Calculations on solid Ga(C12H22N3)(Me)2 (C12H22N3 has SMILES CN(C)Cc1ccc(CNC(C)(C)C)[n-]1) (molecular crystal, space group P21/c, 4 formula units per primitive cell, hypothetical packing copied from the Al analogue) with rev-vdW-DF2 yield a mean Ga-N bond length of 2.088 Å, a mean Ga-C bond length of 1.984 Å, a shortest intermolecular C-H contact of 2.25 Å, a shortest intermolecular H-H contact of 2.13 Å, a shortest intermolecular N-C contact of 3.26 Å and a shortest intermolecular Ga-C contact of 4.27 Å. Calculations on solid Ga(C11H24N3)3 (C11H24N3 has SMILES CCN(CC)C(=NC(C)C)[N-]C(C)C) (hypothetical molecular crystal built by substitution into the In analogue's structure, C2/c, 2 f.u. per primitive cell) with rev-vdW-DF2 yield a mean Ga-N bond length of 2.117 Å, a shortest intermolecular H-H contact of 2.13 Å, a shortest intermolecular C-H contact of 2.83 Å and a shortest intermolecular C-C contact of 3.76 Å. With rev-vdW-DF2, we obtain for solid Ga2(C7H8NO)2(Me)4 (C7H8NO has SMILES CC([O-])c1ccccn1) (P2/c molecular crystal with 2 formula units in the primitive unit cell) a mean Ga-N bond length of 2.284 Å, a mean Ga-O bond length of 2.049 Å, a mean Ga-C bond length of 1.990 Å, a shortest intermolecular H-H contact of 2.17 Å, a shortest intermolecular C-C contact of 3.34 Å and a shortest intermolecular C-H contact of 2.86 Å. Calculations on solid Ga(hmds)(C7H13N)H2 (C7H13N has SMILES C1CN2CCC1CC2) (P21/c molecular crystal with 4 formula units in the primitive unit cell) with rev-vdW-DF2 yield a mean Ga-N bond length of 2.025 Å, a shortest intermolecular H-H contact of 2.22 Å, a shortest intermolecular C-H contact of 2.85 Å, a shortest intermolecular Si-H contact of 3.35 Å and a shortest intermolecular Ga-C contact of 4.06 Å.